| Compound | Space group | Case | Theory | Result |
|---|---|---|---|---|
| (001) La₄RuAu surface | C2/c | film thickness 12.2 Å | GGA-PBEsol | surface formation energy 1.06 J m⁻² |
| PdPtIn2 | P4/mmm | - | r²SCAN | bulk modulus 147 GPa |
| ScPtGaAl | Cmc2₁ | - | MACE-MPA-0 (machine-learned potential) | frequency of the lowest Γ-point optical mode (negative values denote imaginary frequencies) 80.80 cm^-1 |
| MgZnPt₆ | Fm3̄m | - | HSE06 | volume per atom 14.9 A^3/atom |